formula	symmetry	case	functional	formation energy [eV]
Al3Ag8	#12	neutral vacant Al site (next to 12 Ag), supercell of 33 atoms, under aluminum-rich conditions	r2SCAN	0.81